Calculated properties

compound, symmetry, method, result
caesium iodate, No. 31, r2SCAN+rVV10, electron effective mass 0.63 m₀
lithium hydrogen fluoride, No. 58, DFT (r2SCAN), atomic volume 7.8 Å^3/atom
CaIr₂Al, No. 225, "a learned potential, which relaxed it where DFT didn't", V (MLIP-relaxed) 15.83 Å^3/atom; formation energy after relaxation with a machine-learned potential only -0.282 eV/atom; ML-predicted energy above hull at the ML-relaxed geometry 385 meV atom⁻¹
PaNpO₆, No. 225, DFT-PBEsol, density ρ 6.55 g cm⁻³
CaPtN, No. 131, r2SCAN+rVV10, E_f -0.85 eV/atom
Na₂LiGa₃I₁₂, No. 14, r2SCAN+rVV10, E_f -0.86 eV/atom
LiGeBO4, I-4, r2SCAN+rVV10, E_f -2.30 eV/atom
LuMgIn, No. 189, DFT (r2SCAN), magnetic moment 0.00 μ_B/atom
ThSn, No. 225, anisotropic Eliashberg theory in PBEsol, anisotropic Eliashberg T_c 0.0 K
ZrHg3, Pm-3m, r2SCAN+rVV10, magnetic moment 0.00 μ_B/atom
Na₂CuP, No. 63, optB86b-vdW, E_f -0.39 eV/atom
AgHgSI, No. 51, r2SCAN+D4, minimum energy spacing between the highest and second-highest valence bands near the band edge 0.00 eV; m_h* along the lightest direction 0.83 m₀; maximum eigenvalue of the hole effective-mass tensor 5.58 m₀; separation ΔE between the top valence band and the next lower band at the hole band edge 0.29 eV